Compound, Symmetry, Case, measured, Method, Remark, "Computed direct gap Eg,dir [eV]"
In2AlN3, Cmc21, -, -, LDA, -, 0.481
Sn3SeTe2, P-3m1, -, -, PBE, doubtful: the gap is so narrow that the bands may be crossed or inverted, 0.031
Cs2AuInCl6, Pmn21, at 2 GPa, -, HSE06@PBE, -, 2.084
wurtzite zinc selenide, -, biaxially strained by -1% in the (0001) plane, "unstrained ZnSe (wurtzite, P63mc): band gap 2.8 eV (0 K, direct)", HSE06@PBE, -, 2.193